First-principles data

Calculations on those unreacted Si-H bonds that were held in place (13 per cell) around the step C2H2(g) → C2H2* (at the two atoms of one dimer (bare Si and bare Si)) on 3C-SiC(001)(2×1) covered with H elsewhere (1.5 nm² supercell) with finite-field PBEsol (remark: not checked against measurements; the product may have lower forms; each bond is taken as a local mode) yield a total infrared stretching intensity after the reaction step, polarised perpendicular to the surface of 130 km/mol.